With r²SCAN, we obtain for lithium dysprosium tungstate (P2/c) (remark: 4f levels left out) a convex hull distance ΔE_hull of 0.0 meV atom⁻¹, a theoretical density of 7.62 g/cm³ and a ΔEf with SOC of -2.736 eV/atom.